First-principles data

Crystal; Space group; Case; Functional; HSE06 band gap of the underlying bands, including spin–orbit coupling [eV]
MgHg2Se3; Imm2; temperature: 900, bands: hse06, carriers: electrons, doping: 19; r2SCAN's bands fitted to HSE06's (with spin-orbit coupling); 0.84
BeAs2; I4122; -; r2SCAN's bands fitted to HSE06's (with spin-orbit coupling); 1.59
Ta2Pt3Se8; Pbam; -; r2SCAN's bands fitted to HSE06's (with spin-orbit coupling); 1.14
Sc4Ga4O11; P1; -; r2SCAN's bands fitted to HSE06's (with spin-orbit coupling); 2.83
spinel sodium tungstate; -; -; r2SCAN's bands fitted to HSE06's (with spin-orbit coupling); 6.81
Li2GeSe3; Cmc21; -; r2SCAN's bands fitted to HSE06's (with spin-orbit coupling); 2.49
MgHgTe2; I-42d; temperature: 600, bands: hse06, carriers: holes, doping: 19; r2SCAN's bands fitted to HSE06's (with spin-orbit coupling); 1.37
sulvanite copper niobium selenide; -; -; r2SCAN's bands fitted to HSE06's (with spin-orbit coupling); 2.13
silver metagermanate; P212121; -; r2SCAN's bands fitted to HSE06's (with spin-orbit coupling); 1.47
Ca2BiF; Cmcm; temperature: 900, bands: hse06, carriers: electrons, doping: 19; r2SCAN's bands fitted to HSE06's (with spin-orbit coupling); 0.70
barium tritelluride; P-421m; -; r2SCAN's bands fitted to HSE06's (with spin-orbit coupling); 1.38
Ag2InAlTe4; I-4; -; r2SCAN's bands fitted to HSE06's (with spin-orbit coupling); 1.32
Ba3ZnO4; R-3c; temperature: 900, bands: hse06, carriers: holes, doping: 19; r2SCAN's bands fitted to HSE06's (with spin-orbit coupling); 3.45
silicon monoselenide; Cmc21; temperature: 600, bands: hse06, carriers: holes, doping: 19; r2SCAN's bands fitted to HSE06's (with spin-orbit coupling); 0.90
AlSiCN; Pmn21; temperature: 600, bands: hse06, carriers: holes, doping: 19; r2SCAN's bands fitted to HSE06's (with spin-orbit coupling); 4.02
Na2AuAs; Cmcm; -; r2SCAN's bands fitted to HSE06's (with spin-orbit coupling); 0.69
lithium strontium orthosilicate; P3121; -; r2SCAN's bands fitted to HSE06's (with spin-orbit coupling); 6.47
Cu2Al2Te3Se; C2; -; r2SCAN's bands fitted to HSE06's (with spin-orbit coupling); 1.93
Ca2PbSnTe4; R-3m; temperature: 900, bands: hse06, carriers: holes, doping: 19; r2SCAN's bands fitted to HSE06's (with spin-orbit coupling); 1.11
ordered Mg0.5Cd0.5Te; I-42d; temperature: 600, bands: hse06, carriers: electrons, doping: 19; r2SCAN's bands fitted to HSE06's (with spin-orbit coupling); 2.10
Ca2P2Se6; P21/c; -; r2SCAN's bands fitted to HSE06's (with spin-orbit coupling); 3.16
In2Ga4O9; P-3c1; -; r2SCAN's bands fitted to HSE06's (with spin-orbit coupling); 3.71
Cu2SnBr6; R-3; -; r2SCAN's bands fitted to HSE06's (with spin-orbit coupling); 1.65
Al2GeTe; I-42d; -; r2SCAN's bands fitted to HSE06's (with spin-orbit coupling); 1.45
K2GeSe4; P21/c; -; r2SCAN's bands fitted to HSE06's (with spin-orbit coupling); 2.69
Mg2ZnS3; Cmc21; temperature: 600, bands: hse06, carriers: holes, doping: 19; r2SCAN's bands fitted to HSE06's (with spin-orbit coupling); 4.22
Mo2TeSe3; P3m1; -; r2SCAN's bands fitted to HSE06's (with spin-orbit coupling); 1.05
Li2SnSeS2; Cmc21; -; r2SCAN's bands fitted to HSE06's (with spin-orbit coupling); 3.16
SrP3; C2/m; -; r2SCAN's bands fitted to HSE06's (with spin-orbit coupling); 0.96
TlGaSe3; P21/c; -; r2SCAN's bands fitted to HSE06's (with spin-orbit coupling); 2.13
SiBr2Cl; C2/m; -; r2SCAN's bands fitted to HSE06's (with spin-orbit coupling); 5.48
ordered CdTe0.25S0.75; I-42m; temperature: 300, bands: hse06, carriers: electrons, doping: 19; r2SCAN's bands fitted to HSE06's (with spin-orbit coupling); 1.71